Simulation summary

When one CO molecule in amorphous SiO2 (at one cell's bottleneck, in a ring of 9 Si and 9 O atoms, centred 2.25 Å from the nearest atom of the undisturbed glass, closest contact C to O 2.56 Å) is calculated with r2SCAN on r2SCAN+rVV10 geometries (remark: not checked against measurements; a learned potential made the glass), the percolation barrier for permeation through the glass, measured from the free gas is 1.01 eV and the overall diffusion barrier along the optimal minimum-energy path (MEP) through the glass, referenced to the lowest-energy site is 1.13 eV.
When one H2O molecule in porous OSG (SiCOH) network of composition Si₂₇C₁₈O₄₅H₅₄ with three Si atoms for every two methyl groups is calculated with r2SCAN+rVV10 (remark: this method missed its lab check on average over such films; the glass is a bond-switching model; in some cells one of the path's saddles is unconfirmed, so the barrier may be too low, or a lower path may be missing), the median percolation barrier for permeation through 5 glass cells, each measured from the free gas is -0.26 eV, the activation energy for permeation with ZPE correction (peak of the most favourable route through the glass, measured from the free gas, median across 5 cells) is -0.21 eV, the diffusion energy barrier ΔE_diff (top of the easiest pathway through the glass, with the lowest-energy site as zero), median value for 5 cells is 0.22 eV and the E_diff incl. ZPE (top of easiest path through the glass vs. lowest site, median of 5 cells) is 0.20 eV.